Simulation summary

MgO (magnesium oxide), pair made of a Li-for-Mg substitution and a N-for-O substitution (Li_Mg–N_O), charge +1, spin 1/2, about C1 symmetry, nucleus: Mg with 5 O at 2.04 to 2.12 Å and 1 N at 2.32 Å, 2.32 Å from the atom with the most spin, mean of 2 alike by hybrid DFT (HSE06) (remark: this charge is never the stable one; the isotropic part lacks core polarization) → A_iso(²⁵Mg) -2.31 MHz, anisotropic ²⁵Mg hyperfine coupling constant b (A∥ = a + 2b) -1.11 MHz